Simulation summary

Compound; Case; Functional; Minimum Rh–Si interatomic distance in charge state +1 [angstrom]; Distance of the Rh atom from the lattice site, charge +1 [angstrom]; Minimum Rh–Si interatomic distance in charge state 0 [angstrom]; Distance of the Rh atom from the lattice site, charge 0 [angstrom]
β-SiC; Rh-on-C substitution; DD-RSH-CAM; 2.17; 0.00; 2.20; 0.42